Calculated properties

Compound; Symmetry; System; Method; Remark; Result
atomic Ir adsorbed on the Si-terminated (011) facet of IrSi (structure type MnP); -; bulk-terminated, minimum-surface-energy termination; r2SCAN + transition-state theory with r2SCAN vibrations; "this method missed its lab check on pure metals' adatoms; the perfect crystal would probably distort at 0 K; uses lower magnetic states in which it wasn't relaxed; the crystal distorts easily, so it may depend on the cell; may not be converged with the cell's size"; "log10 of the surface diffusion coefficient for mass transport times layer thickness, δD_s in cm³/s, at 100 °C across [100] for the stoichiometric crystal -44.4; log10 of the surface diffusion coefficient for mass transport times layer thickness, δD_s in cm³/s, at 300 °C across [100] for the stoichiometric crystal -32.5; log10 of the surface diffusion coefficient for mass transport times layer thickness, δD_s in cm³/s, at 400 °C across [100] for the stoichiometric crystal -29.2"
Al(CH3)2Cl(ads) on Rh(111); -; -; detailed balance with unit sticking on r2SCAN+rVV10//rev-vdW-DF2; "the same calculation in rev-vdW-DF2 missed its lab check on binding energies; some starts fell apart, so it may be short-lived; the slab's lower magnetic state isn't used"; "lg(k_des/s⁻¹) at T = 200 °C -7.4; lg(k_des/s⁻¹) at T = 300 °C -3.0; lg(k_des/s⁻¹) at T = 400 °C 0.0"
fluorinated silicate glass (SiOF) containing 7 at.% F (Si36F8O68 cell); -; reaction Si-O + HF → Si-F + H-O of one molecule with one Si-O bond, attack on Si bonded to 4 O, cleaving one 1.63 Å bond to O that bridges 2 Si at 123°, site chosen for low product energy; PBE0-D3(BJ) on r2SCAN+rVV10 geometries; "not checked against measurements; the glass is a bond-switching model"; energy of the pre-reaction complex relative to the gas-phase molecule and the bare glass -0.31 eV
surface step WCl6* + Si* ⟶ WCl5* + SiCl* on tetragonal WSi2(112) terminated by Si; -; -; RPBE//rev-vdW-DF2; this method puts whole depositions too far uphill; energy change of the surface reaction, each species adsorbed on its own -0.50 eV
gas-phase dissociative electron attachment e⁻ + ZnCl(StBu) → ZnCl⁻ + StBu; -; -; ωB97M-V//ωB97X-D3(BJ); not checked against measurements; thermochemical threshold Eth(0 K) 1.25 eV
reaction AlH2(Cp)* → AlH2* + (Cp)* on Al/Ir-terminated IrAl(110); -; -; RPBE//rev-vdW-DF2; "a bond is so stretched that an adsorbate may be little more than its pieces; the barrier may be far too high, as the path may not begin at the reactant's lowest pose"; activation energy from the adsorbed reactant 1.66 eV
amorphous InGaZnO4 of low density (5.53 g/cm³); -; "O atom (bonded to 3 In; 3.34 Å from the defect) at interstitial H (charge -1; as a hydroxyl; nearest metals Ga at 2.3 Å, Zn at 2.6 Å, In at 2.8 Å, In at 2.8 Å and Zn at 2.9 Å)"; DFT-r2SCAN; "not checked against measurements; a learned potential made the glass; it may ionize in a larger cell; metals trap two of the electrons, and in HSE06 such forms are almost never as stable as charge +1; includes a lasting rearrangement of the glass; without the cell's charged background, about 0.2 eV higher per unit of positive charge; with the core hole its sign may differ"; "initial-state O 1s binding energy relative to the average for oxygen in the defect-free film -0.81 eV; initial-state O 1s core-level binding energy shift relative to the same atom in the defect-free structure -0.16 eV"
transition state of the gas-phase ligand exchange Ir(acac)(CO)2 + SiH2Cl2 → IrCl(CO)2 + SiH2ClOC(CH3)(CHC(CH3)(O)); -; "singlet path, step 1 of 2; acac: acetylacetonate"; ωB97X-D3(BJ); -; "d(Si–O) for the bond formed by the reaction 1.95 Å; Mayer bond order of the new Si–O bond made by the reaction 0.48"
2H-WS2; P63/mmc; Pd on W's site, in the growth that favours it most, with chemical potentials relative to the elements of -0.85 eV for Pd and -2.56 eV for W; r2SCAN+rVV10 with HSE06 band edges; "the defect may not keep this charge in a larger cell; not checked against measurements"; "E_form at the VBM (q = +2) 3.83 eV; E_form at the VBM (q = -3) 7.34 eV; E_form at the VBM (q = -4) 9.28 eV"
gas-phase reaction Al(iBu)3 + H2O → Al(iBu)2(OH) + isobutane; -; -; ωB97M-V//PBE0-D3(BJ); "not checked against measurements; the reactants first form a complex; the barrier from the reactants' complex may be much higher"; "one-step activation enthalpy at 298 K relative to the separated reactants -9.7 kJ mol⁻¹; single-step Gibbs energy of the transition state relative to separated reactants at 298 K and 1 bar 33 kJ mol⁻¹; single-step Gibbs energy of the transition state relative to separated reactants at 500 K and 1 bar 63 kJ mol⁻¹; single-step Gibbs energy of the transition state relative to separated reactants at 700 K and 1 bar 92 kJ mol⁻¹"
surface reaction CH3CHCH2_ads → CH3CHCH_ads + H_ads on tetragonal MoSi2(110) terminated by both Mo and Si atoms; -; -; rev-vdW-DF2; not checked against measurements; energy change of the surface reaction, each species adsorbed on its own 0.21 eV
NHN(a) → N2(a) + H(a) on the Ru(10-11) facet; -; -; harmonic transition-state theory on RPBE//rev-vdW-DF2; -; "log10 k_fwd (s⁻¹) at 200 °C 6.0; log10 k_fwd (s⁻¹) at 300 °C 7.3; log10 k_fwd (s⁻¹) at 400 °C 8.3; log10 kb (s⁻¹ per site, unit coverages) at 300 °C 3.2"
gaseous InF(OH)2; -; name: fluorodihydroxoindium; ωB97M-V without VV10//ωB97X-D3(BJ); -; electric dipole moment 0.11 D
a (110) superlattice of rock-salt MgO and BeO; -; 3 and 1 cation planes in turn, stress-free, space group Pm, pseudocubic axes a ≤ b, single domain at 0 K and fixed strain; DFT (LDA); "not checked against measurements; r2SCAN+rVV10 misses the rise in permittivity seen in real (Be,Mg)O films"; "relative permittivity perpendicular to the layers, evaluated between ±1 MV/cm 8.05; out-of-plane ΔP at E = 1 MV/cm 0.62 μC/cm2; dielectric energy density under a field of 1 MV/cm applied normal to the layers 0.31 J/cm³"
the gas-phase dissociation CoBr(CO)2 → Co(CO)2 + Br; -; -; ωB97M-V//ωB97X-D3(BJ); "not checked against measurements; the double hybrid and the other functionals disagree"; BDE(0 K) 3.35 eV
3C-GaP; -; Sb_{Ga} defect, chemical potentials referenced to the elemental phases; r2SCAN with HSE06 band edges; not checked against measurements; "defect formation energy at mid-gap 3.15 eV; defect charge state q (EF at midgap) 1 e"
hydroxylated m-HfO2(001) (7.6 bridging OH nm⁻²) after exchange of 3.8 OH nm⁻² for F; -; 1.05 nm² supercell; r2SCAN+rVV10; -; number of broken back bonds per cell 0.0
layered hexagonal (held flat) ZnO with Cd on 50% of the cation sites; -; stress-free, one quasi-random Zn24Cd24O48 cell; DFT (LDA); not checked against measurements; energy relative to the wurtzite phase 71.3 meV per formula unit
one Li atom on free-standing monolayer 1T-PtS2 with two S vacancies, one in each face and as close as they can be; -; -; r2SCAN+rVV10; "not checked against measurements; the empty opening is metastable"; out-of-plane migration barrier through the layer from the landing site 1.53 eV
Σ61 (954)[-111] symmetric tilt grain boundary in fcc Ir; -; -; RPBE; the same calculation in r2SCAN missed its lab check; GBE (grain boundary energy) 1.405 J/m2
lone chromium atom on a free-standing one-layer 1T-HfS2 membrane with two S vacancies, one in each face and as near each other as possible; -; at the highest point of the minimum-energy path through the sheet; r2SCAN+rVV10; the spin state depends on the k-mesh; "Hirshfeld magnetic moment of Cr 4.17 μB; spin moment of the whole cell (N↑ − N↓) 4 μB"
slab of Si(001) with an otherwise unterminated 2×1 surface; -; band of the twist of SiH2 bonded to Ge and Si (one mode per cell) at the reacting site before the step SiH2* → SiH* + H* (bridging neighbouring atoms of two dimers in one row (Si and Ge)), 2.4 nm² surface cell; r2SCAN+rVV10; "not checked against measurements; this method's intensities are noisy on Si and Ge, and weak ones by twofold or more"; infrared intensity per cell for polarization perpendicular to the surface 0.1 km/mol
gaseous GaMe(NH2); -; name: amido(methyl)gallium; ωB97X-D3(BJ); -; "zero point energy (ZPE) 1.639 eV; lowest harmonic vibrational wavenumber 18 cm^-1; largest harmonic wavenumber 3711 cm^-1"
the reaction Ti(N(CH3)2)* + H* → Ti* + HN(CH3)2* on Al-terminated Al3Ti(110); -; -; harmonic transition-state theory on optB88-vdW//rev-vdW-DF2; "the same calculation in rev-vdW-DF2 missed its lab check on barriers; the program warned about an electronic state; a lower minimum lies just before the saddle"; "log10 k_fwd (s⁻¹ per site, unit coverages) at 200 °C -3.0; log10 k_fwd (s⁻¹ per site, unit coverages) at 300 °C -0.2; log10 k_fwd (s⁻¹ per site, unit coverages) at 400 °C 1.8"